Computed values

Formula; Space group; System; Theory; Remark; E − E(R-3m order, 14% unlike pairs) [meV atom⁻¹]
rhombohedral magnesium zinc oxide (Mg4Zn3O7); #166; R-3m order with 29% unlike pairs; LAK; doubtful: it includes the strain energy of another functional's geometry; -0.709